Simulation summary

| formula | space group | system | theory | remark | result |
|---|---|---|---|---|---|
| SnHgN2(11-20) | No. 160 | 5.4 Å thin film | PBEsol | - | electron affinity 5.00 eV |
| SnGeSi4(100) | No. 44 | H-passivated thin film, t = 6.0 Å | PBE | - | IP 4.59 eV |
| CsRbNi2Cl6 | P-6m2 | neutral Cl vacancy (site 1 of 2), 30-atom cell | r2SCAN | - | average nearest-neighbor outward relaxation at the defect site 0.070 Å; largest displacement of a host atom 0.155 Å |
| CdZn2O3 | P63mc | neutral Zn vacancy (site 2 of 2), 36-atom cell, from the pure elements | PBEsol | - | defect formation energy 5.27 eV |
| CoAg | P-6m2 | (11-20) surface, 8.1 Å film | PBE | - | surface energy σ 0.89 J/m² |
| MnWAs(100) | No. 129 | 5.7 Å thin film | PBE | doubtful | nearest-neighbor distance averaged over all atoms 2.462 Å; slab thickness d between the centres of the outermost atoms 4.096 Å; minimum interatomic distance 2.379 Å |
| Ni2GeSi(100) | No. 4 | 9.1 Å thin film | PBE | doubtful: it includes the strain energy of another functional's geometry | surface energy σ 0.33 J/m² |
| Sn3CdO4 | No. 38 | - | LDA | - | volume per atom 16.6 A^3/atom |
| Ta2HfC3 | No. 164 | - | PBE | - | unit cell dimension a 3.203 Å; c 7.842 Å; density 13.73 g/cm³; nearest-neighbor distance averaged over all atoms 2.256 Å; minimum interatomic distance 2.245 Å |
| B20 cobalt monosilicide | - | neutral B interstitial defect, silicon-rich, 32 atoms/cell | r2SCAN | - | defect formation energy 3.34 eV |
| SnInAu2Sb2 | No. 160 | - | MACE-MPA-0 (machine-learned potential) | doubtful: it relaxed to a cell whose proportions differ from the given one's by over 8% | elastic constant C11 70.03 GPa; elastic constant C12 61.26 GPa; elastic constant C13 63.31 GPa; elastic constant C33 74.38 GPa; elastic constant C44 12.48 GPa |
| Ge2Sn3 | C2/m | - | r²SCAN+D3(BJ) | - | electronic DOS in a window of about ±0.4 eV centered on the Fermi energy 0.049 states/eV per atom |
| LaCoSi | P4/nmm | (100) surface, 6.0 Å film | optB86b-vdW | doubtful: it includes the strain energy of another functional's geometry | surface energy σ 1.42 J/m² |
| AlBaSi | No. 187 | Sr substitutional on Ba, site fraction 1/8 | r2SCAN | - | energy of substitution 0.07 eV |
| RuCo3Al4 | No. 229 | - | PET-MAD-S 1.6 (machine-learned potential) | - | bulk modulus B_0 189 GPa |
| ZrSrO2 | No. 160 | - | MACE-MPA-0 (machine-learned potential) | - | elastic constant C44 31.80 GPa; Poisson's ratio ν_H in the Hill approximation 0.353; speed of sound (longitudinal, polycrystalline) 5.367 km/s; v_t (polycrystal) 2.557 km/s; elastic-constant Debye temperature T_D 326.0 K |